Ta2W2MoN5 [P-6m2], Hf substituting for Ta, 1 in 8 by PBEsol (remark: doubtful: the cells may differ in a second way, such as a distortion that only some of them made, so their differences needn't come from the stated change) => substitutional energy -1.1 eV
SrCd2 [Imma], (110) surface, 4.3 Å film by WC (remark: doubtful) => N(E) within ~0.2 eV of EF 0.378 states/eV per atom